First-principles data

BiKCsO3 (space group C2/c, #15) | r²SCAN | CIELAB lightness L*: 40 | a* (CIELAB colour): -4 | CIELAB yellow-blue coordinate b*: -3 | CIELAB chroma C*: 5
Ti5Os2 (space group R-3m) | r²SCAN | CIELAB lightness L*: 79 | a* (CIELAB colour): -2 | CIELAB yellow-blue coordinate b*: -2 | CIELAB chroma C*: 3
Cs2Se2Cl (space group C2/m, #12) | r2SCAN+rVV10 | CIELAB lightness L*: 44 | a* (CIELAB colour): 3 | CIELAB yellow-blue coordinate b*: -8 | CIELAB chroma C*: 9
AlPdLaN (space group P4/nmm, #129) | r²SCAN | CIELAB lightness L*: 61 | a* (CIELAB colour): 1 | CIELAB yellow-blue coordinate b*: 5 | CIELAB chroma C*: 5
Sc2Zr3Ru2 (space group C2/m) | r²SCAN | CIELAB lightness L*: 76 | a* (CIELAB colour): 2 | CIELAB yellow-blue coordinate b*: 0.00 | CIELAB chroma C*: 2
RhNi2FeN (space group P4/mmm, #123) | r²SCAN | CIELAB lightness L*: 77 | a* (CIELAB colour): 1 | CIELAB yellow-blue coordinate b*: 4 | CIELAB chroma C*: 4
Zn12Lu (space group I4/mmm, #139) | r²SCAN | CIELAB lightness L*: 85 | a* (CIELAB colour): -2 | CIELAB yellow-blue coordinate b*: -5 | CIELAB chroma C*: 5
SrNiPdIn5 (space group Imm2) | r²SCAN | CIELAB lightness L*: 82 | a* (CIELAB colour): -1 | CIELAB yellow-blue coordinate b*: 4 | CIELAB chroma C*: 4
Fe12Nd2P7 (space group P-6, #174) | r²SCAN | CIELAB lightness L*: 76 | a* (CIELAB colour): 0.00 | CIELAB yellow-blue coordinate b*: 4 | CIELAB chroma C*: 4
RhCaAsF (space group P4/nmm, #129) | r²SCAN | CIELAB lightness L*: 66 | a* (CIELAB colour): -7 | CIELAB yellow-blue coordinate b*: -2 | CIELAB chroma C*: 8
PtY4Se3 (space group Cmmm, #65) | r²SCAN | CIELAB lightness L*: 59 | a* (CIELAB colour): -5 | CIELAB yellow-blue coordinate b*: 2 | CIELAB chroma C*: 6
Cu2Rh5La2Sb (space group P4/mbm, #127) | r²SCAN | CIELAB lightness L*: 77 | a* (CIELAB colour): -2 | CIELAB yellow-blue coordinate b*: 3 | CIELAB chroma C*: 4